At the transition-state theory on r2SCAN+rVV10 level, the reaction H* + H* → H2(g) (recombinative desorption) at the two atoms of one dimer (Si-H and Si-H) on H-covered Si(001)-2×1, with one C atom in the nearest like top site that isn't bonded to the site (2.36 nm² cell) (remark: this method missed its lab check on barriers) shows a log10 of the rate constant of crossing the barrier in s⁻¹ (400 °C) of -6.1, a log10 of the rate constant of crossing the barrier in s⁻¹ (600 °C) of -1.6, a log10 of the rate constant of crossing the barrier in s⁻¹ (800 °C) of 1.2 and a log10 of the rate constant of crossing the barrier in s⁻¹ (1000 °C) of 3.2. At the transition-state theory on r2SCAN+rVV10 level, the reaction Cl* + H* → HCl(g) (recombinative desorption) at neighbouring atoms of two dimers in one row (Ge-Cl and Ge-H) on otherwise bare Si(001)-2×1 with a single-atomic-layer Ge termination (2.36 nm² cell) (remark: this method missed its lab check on barriers; the products lie above the transition state) shows a log10 of the rate constant of crossing the barrier in s⁻¹ (400 °C) of 3.3, a log10 of the rate constant of crossing the barrier in s⁻¹ (600 °C) of 5.5, a log10 of the rate constant of crossing the barrier in s⁻¹ (800 °C) of 6.9 and a log10 of the rate constant of crossing the barrier in s⁻¹ (1000 °C) of 7.9. According to transition-state theory on ωB97M-V//r2SCAN+rVV10, the reaction O-WF5* + Si2H6 → O-WHF4* + SiH2(SiH3)F (ligand swap with a co-reactant; following O-H* + WF6 → O-WF5* + HF; the grafted W is bonded to one O of the surface) on hydroxylated α-cristobalite SiO2(101) with 4.9 single silanols per nm² (1.63 nm² cell) (remark: not checked against measurements) has a log10 of the rate constant of crossing the barrier in s⁻¹ (from the adsorbed state, 300 °C) of 1.0 and a log10 of the rate constant of crossing the barrier in s⁻¹ (from the adsorbed state, 400 °C) of 2.5. According to transition-state theory on r2SCAN+rVV10, the etch step (*Si)GeHF2 + HF(g) + H2O(g) → *SiH + GeHF3(g) + H2O(g) (HF breaking the last Ge-Si back bond, with H2O as the proton's relay) on Si(111), with one H on each top Si atom (1.15 nm² cell) (remark: this method missed its lab check on barriers) has a log10 of the rate constant of crossing the barrier in s⁻¹ (from the adsorbed state, 25 °C) of -15.9, a log10 of the rate constant of crossing the barrier in s⁻¹ (from the adsorbed state, 250 °C) of -4.3 and a log10 of the rate constant of crossing the barrier in s⁻¹ (from the adsorbed state, 600 °C) of 1.8. At the transition-state theory on r2SCAN+rVV10 level, the reaction H* + H* → H2(g) (recombinative desorption) at neighbouring atoms of two dimers in one row (Ge-H and Ge-H) on H-covered Si0.75Ge0.25(001)-2×1, strained to the lattice of Si (−1.0%) (2.36 nm² cell) (remark: this method missed its lab check on barriers; one random arrangement of the alloy) shows a log10 of the rate constant of crossing the barrier in s⁻¹ (400 °C) of 1.9, a log10 of the rate constant of crossing the barrier in s⁻¹ (600 °C) of 4.8, a log10 of the rate constant of crossing the barrier in s⁻¹ (800 °C) of 6.7 and a log10 of the rate constant of crossing the barrier in s⁻¹ (1000 °C) of 7.9. According to transition-state theory on RPBE//r2SCAN+rVV10, the etch step (*N)ZrF3 + HF(g) → *NH + ZrF4(g) (HF breaking the last Zr-N back bond; once the site has reacted with 2 HF; Zr in place of the reacting Si atom; the site also has a dative bond to *NH2) on β-Si3N4(0001) with 6.0 NH2 and 6.0 NH per nm² (1.50 nm² cell) (remark: r2SCAN+rVV10 missed its lab check on barriers; a lower adsorbed state, with the proton already passed, may exist; the products lie above the transition state) has a log10 of the rate constant of crossing the barrier in s⁻¹ (from the adsorbed state, 25 °C) of -3.0, a log10 of the rate constant of crossing the barrier in s⁻¹ (from the adsorbed state, 250 °C) of 3.7 and a log10 of the rate constant of crossing the barrier in s⁻¹ (from the adsorbed state, 600 °C) of 7.2. According to transition-state theory on r2SCAN+rVV10, the reaction SiH2Cl* → SiH2* + Cl* (decomposition of an adsorbed fragment; the group's Cl moves to a surface Si atom that is three or more bonds from its site, and its Si atom bonds to a surface Si atom that is two bonds from its site) at the two atoms of one dimer (Si-SiH2Cl and Si-Cl) on otherwise clean Si(001)-2×1 with one P atom replacing the atom at the nearest equivalent top site not bonded to the site (2.36 nm² cell) (remark: this method missed its lab check on barriers; a state with two lone dangling bonds may have a lower, spin-polarized form) has a log10 of the rate constant of crossing the barrier in s⁻¹ (from the start of the path, 400 °C) of 7.6, a log10 of the rate constant of crossing the barrier in s⁻¹ (from the start of the path, 600 °C) of 8.6, a log10 of the rate constant of crossing the barrier in s⁻¹ (from the start of the path, 800 °C) of 9.2 and a log10 of the rate constant of crossing the barrier in s⁻¹ (from the start of the path, 1000 °C) of 9.7. According to transition-state theory on RPBE//r2SCAN+rVV10, the etch step *NbOCl2 + *Cl → NbOCl3(g) (the Nb is an adatom, and takes Cl from the terrace) on Nb(110) with 0.8 Cl per nm² on its terrace (1.23 nm² cell) (remark: not checked against measurements; a higher saddle may lie on the way; the products lie above the transition state) has a log10 of the rate constant of crossing the barrier in s⁻¹ (25 °C) of 2.5, a log10 of the rate constant of crossing the barrier in s⁻¹ (250 °C) of 6.8 and a log10 of the rate constant of crossing the barrier in s⁻¹ (600 °C) of 9.1. At the transition-state theory on ωB97M-V//r2SCAN+rVV10 with a CCSD(T) cluster correction level, the reaction O-H* + SiH3(NiPr2) → O-SiH3* + HNiPr2 (first ligand exchange) on Ge(100)-(2×1) with each dimer carrying OH on one atom and H on the other, OH always on the same side of the row (1.28 nm² cell) (remark: r2SCAN+rVV10 missed its lab check on barriers; a higher saddle may lie on the way) shows a log10 of the rate constant of crossing the barrier in s⁻¹ (from the adsorbed state, 100 °C) of 4.0, a log10 of the rate constant of crossing the barrier in s⁻¹ (from the adsorbed state, 200 °C) of 5.7, a log10 of the rate constant of crossing the barrier in s⁻¹ (from the adsorbed state, 300 °C) of 6.8 and a log10 of the rate constant of crossing the barrier in s⁻¹ (from the adsorbed state, 400 °C) of 7.6. According to transition-state theory on rev-vdW-DF2//r2SCAN+rVV10, the reaction Cl* + H* → HCl(g) (recombinative desorption) at the two atoms of one dimer (Si-Cl and Sn-H) on Si(001)-(2×1):H surface, apart from the reacting sites (2.36 nm² cell) (remark: r2SCAN+rVV10 missed its lab check on barriers; the products lie above the transition state) has a log10 of the rate constant of crossing the barrier in s⁻¹ (400 °C) of 0.1, a log10 of the rate constant of crossing the barrier in s⁻¹ (600 °C) of 3.1, a log10 of the rate constant of crossing the barrier in s⁻¹ (800 °C) of 5.0 and a log10 of the rate constant of crossing the barrier in s⁻¹ (1000 °C) of 6.3. At the transition-state theory on RPBE//r2SCAN+rVV10 level, the reaction Me* + H* → CH4 (ligand's removal by adsorbed hydrogen; following CH4 → Me* + H*) on clean (110) surface of Mo (1.12 nm² cell) (remark: not checked against measurements; a higher saddle may lie on the way) shows a log10 of the rate constant of crossing the barrier in s⁻¹ (100 °C) of -4.6, a log10 of the rate constant of crossing the barrier in s⁻¹ (200 °C) of -0.7, a log10 of the rate constant of crossing the barrier in s⁻¹ (300 °C) of 1.9 and a log10 of the rate constant of crossing the barrier in s⁻¹ (400 °C) of 3.7. At the transition-state theory on rev-vdW-DF2//r2SCAN+rVV10 level, the reaction As (adatom) + Si (top layer) → As (top layer) + Si (adatom) (an adatom's exchange into the top layer) on clean Si(001)-(2×1) surface, εxx = εyy = −1.5% (2.29 nm² cell) (remark: not checked against measurements) shows a log10 of the rate constant of crossing the barrier in s⁻¹ (400 °C) of 6.5, a log10 of the rate constant of crossing the barrier in s⁻¹ (600 °C) of 8.0, a log10 of the rate constant of crossing the barrier in s⁻¹ (800 °C) of 9.0 and a log10 of the rate constant of crossing the barrier in s⁻¹ (1000 °C) of 9.6.